First-principles data

cubic Ba3 O4 Sr1 in Pm-3m
functional: DFT (PBEsol)
remark: doubtful: the cell and its end members may not have kept one structure
alloy formation enthalpy from the Fm-3m parent compounds BaO and SrO: 31.95 meV per atom